crystal & system & method & remark & result \\
\hline
tetragonal hafnium dioxide & Pd replacing Hf (Pd_Hf) & HSE06 hybrid DFT & this charge state isn't settled & Pd–O nearest-neighbour bond length for charge -4 2.12 angstrom; Pd off-site displacement, q = -4 0.96 angstrom \\
t-zirconium oxide & Pd replacing Zr (Pd_Zr) & HSE06 hybrid DFT & - & Pd–O nearest-neighbour bond length for charge +6 1.88 angstrom; Pd off-site displacement, q = +6 0.79 angstrom; Pd–O nearest-neighbour bond length for charge +2 1.92 angstrom; Pd off-site displacement, q = +2 0.28 angstrom; Pd–O nearest-neighbour bond length for charge 0 1.97 angstrom; Pd off-site displacement, q = 0 0.42 angstrom \\